First-principles data

HSE06 gives CsPrS2 (cesium praseodymium sulfide) (P63/mmc) (remark: 4f levels left out) a calculated direct band gap of 3.46 eV.
HSE06 gives Li4Ni3Ti3O7(TeO6)(TeO3) (Cm) a calculated direct band gap of 3.03 eV.